Compound	Case	Theory	Remark	Molecular adsorption energy (negative if bound) [eV]
aminated m-HfO2(001) (3.8 μ-NH2 and 3.8 μ-OH per nm²)	tetrakis(dimethylamido)hafnium adsorbed, 1.06 nm² surface unit cell	ωB97M-V//r2SCAN+rVV10	not checked against measurements; crowded by its periodic images; the slab has a lower form	-1.86
pristine W(110)	MoCl5 adsorbed on a full inhibitor layer of butanal (bound by butanal → C4H7O* + ½ H2; 4.0 per nm²), less one molecule per cell,, 1.48 nm² surface unit cell	rev-vdW-DF2//r2SCAN+rVV10	not checked against measurements; the inhibitors move aside, over an unknown barrier	-4.05
amorphous Al2O3 with 7.2 OH per nm² after the reaction O-H* + Ru(C6H6)(chd) → O-Ru(C6H6)(chd·H)*	H2 adsorbed, 1.11 nm² surface unit cell	HSE06-D3(BJ)//r2SCAN+rVV10	not checked against measurements; one patch of a glass that a learned potential made; the slab has a lower form	-0.14
pristine Ru(0001)	(cyclopentadienyl)tris(dimethylamido)hafnium adsorbed on a full inhibitor layer of 1-octanethiol (bound by OctSH → C8H17S* + ½ H2; 5.7 per nm²), less one molecule per cell,, 1.57 nm² surface unit cell	r2SCAN+rVV10	not checked against measurements; the reference layer relaxed to a lower form	-0.60